DFT results

| Compound | Case | Theory | Remark | Bader effective charge of the Zn being attacked [e] | Bader charge of the leaving oxygen [e] |
|---|---|---|---|---|---|
| amorphous Zn2SiO4 | reaction Zn-O + H2O → Zn-OH + H-O of one molecule with one Zn-O bond, at one 2.09 Å bond picked for a low product, with the attacked Zn bonded to 4 O, and the leaving O to 1 Si and 2 Zn at angles of 97° and 137° to the bond, before the molecule comes | r2SCAN+rVV10 | a learned potential made the glass | 1.39 | -1.47 |
| amorphous-phase InGaZnO4 | reaction Zn-O + H2O → Zn-OH + H-O of one molecule with one Zn-O bond, at one 1.98 Å bond picked as typical, with the attacked Zn bonded to 4 O, and the leaving O to 3 Zn and 1 In at angles of 86°, 109° and 114° to the bond, before the molecule comes | r2SCAN+rVV10 | a learned potential made the glass | 1.28 | -1.26 |